According to TASK, ordered Sn0.25Si0.25Ge0.5 (110) (space group Imm2) (3.9 Å film with H-terminated surfaces) has a computed band gap of 3.67 eV.

At the r2SCANh level, Ag2AlGaSe4 (space group Pc) shows a computed band gap of 2.00 eV.

At the PBEsol level, the (100) surface of CuCd2InS4 (space group I-42m) (8.5 Å film) shows a computed band gap of 0.92 eV.

According to GW (G₀W₀@PBEsol), KRhSe2 (10-10) (space group P-3m1) (6.6-Å-thick slab) has a computed band gap of 1.13 eV.

At the HISS level, the (001) surface of NaCdSbS3 (space group C2/c) (16.5 Å film) shows a computed band gap of 3.19 eV.

According to HSE06, SrMgAl3Si (space group P3m1) has a computed band gap of 0.00 eV.

According to SG4, AgCu8 (space group R-3) has a computed band gap of 0.00 eV.

According to r2SCAN+D3(BJ), SnPt2STe5 (space group Cm) has a computed band gap of 0.00 eV.

According to PBEsol, MoNi5 (100) (space group Cmmm) (3.6-Å-thick slab) has a computed band gap of 0.00 eV.

At the HSE12 level, TlZnCl3 (space group C2/m) shows a computed band gap of 5.50 eV.

At the HISS level, FePt4Pd (110) (space group P4/mmm) (5.8-Å-thick slab) shows a computed band gap of 0.00 eV.

According to HSE06, Pt3Cu (11-20) (space group R-3m) (6.8-Å-thick slab) has a computed band gap of 0.00 eV.

At the rev-vdW-DF2 level, a 2D form of elemental phosphorus (P) (space group P-3m1) (3L) shows a computed band gap of 0.68 eV. In experiments on P (black phosphorus, orthorhombic), the optical gap is 1.73 eV (monolayer, direct, approximate).

According to LDA, RbKSb2S4 (space group C2) has a computed band gap of 1.56 eV.

At the r2SCAN+D4 level, CdSb2 (space group P-3m1) shows a computed band gap of 0.00 eV.

At the HSEsol level, a film with its surfaces parallel to the (11-20) planes of Cs2KI3 (t_film ≈ 10 Å, surface ∥ parent {110}_cubic, outermost Cs → Rb) shows a computed band gap of 4.39 eV.